Calculated properties

With r2SCAN meta-GGA, we obtain for Sr3IrGa (space group Pmmn) a bare Drude plasma energy of 3.01 eV, a smallest principal value of unscreened ħω_p of 1.62 eV, an energy of the lowest plasmon mode of 10.04 eV, a −ε′/ε″ (633 nm) of 0.32, an absorptance averaged over the solar spectrum in the opaque limit of 48 % and a fraction of daylight transmitted by a 10-nm-thick film of 45 %.
With r2SCAN meta-GGA, we obtain for ZrPd12Bi3 (space group P4/mmm) a Bi 6p orbital occupancy per atom of 3.0 and a DOS-weighted average of E − EF over occupied Bi 6p states of -4.60 eV.
Calculations on CsRb2V3F12 (space group P-1) with r2SCAN+U yield an electron effective mass along a direction 7° from [01−1] of 47 mₑ.
With r2SCAN+rVV10, we obtain for C10H12IN5O3 (space group P21) a mh* along b of 3.7 mₑ and a hole effective mass along c of 3.7 mₑ.
Calculations on KSrScSi2O7 (space group P21/c) with r2SCAN meta-GGA yield an energy separation ΔE to the next valence band of 0.00 eV.
With r2SCAN meta-GGA, we obtain for MnPtCuZn (space group F-43m) a closest Mn–Cu contact distance of 2.62 Å, a closest Mn–Pt contact distance of 2.62 Å and a closest Pt–Zn contact distance of 2.62 Å.
Calculations on Cs3CaIn2Br9 (space group P-3m1) with r2SCAN+rVV10 yield a Ca 3d contribution to N(EF) in states per eV per Ca atom of 0.009, an In 5s contribution to N(EF) in states per eV per In atom of 0.057, an In 5p contribution to N(EF) in states per eV per In atom of 0.006 and a Br 4p contribution to N(EF) in states per eV per Br atom of 0.009.
Calculations on YAgSnS3 (space group Pnma) with r2SCAN meta-GGA yield an Ag 4d orbital occupancy per atom of 9.8, an occupied Ag 4d band center relative to the valence band maximum of -3.85 eV, an Y 4d orbital occupancy per atom of 1.7, a Sn 5s orbital occupancy per atom of 1.7, an occupied Sn 5s band center relative to the valence band maximum of -5.92 eV and a Sn 5p orbital occupancy per atom of 1.9.
With HSE06 hybrid DFT, we obtain for RbTi2OSe2 (space group P4/mmm) a computed band gap of 0.0 eV.
With r2SCAN+rVV10, we obtain for Ba2Ag4GeSb3 (space group P-4m2) a bare Drude plasma energy of 2.71 eV, a smallest principal value of unscreened ħω_p of 2.13 eV, an energy of the lowest plasmon mode of 11.51 eV, an absorptance averaged over the solar spectrum in the opaque limit of 51 %, a fraction of daylight transmitted by a 10-nm-thick film of 39 % and a bandwidth of hyperbolic dispersion of 0.00 eV.
With r2SCAN meta-GGA, we obtain for SrNiRhP2 (space group I-4m2) a Sr 4d contribution to N(EF) in states per eV per Sr atom of 0.42, a Ni 3d contribution to N(EF) in states per eV per Ni atom of 0.98, a Rh 4d contribution to N(EF) in states per eV per Rh atom of 0.95 and a P 3p contribution to N(EF) in states per eV per P atom of 0.51.
Calculations on Zr5Pb3Sb (space group P63/mcm) with r2SCAN meta-GGA yield an average Bader volume of Zr of 17.8 Å³, an average Bader volume of Pb of 30.9 Å³ and an average Bader volume of Sb of 26.6 Å³.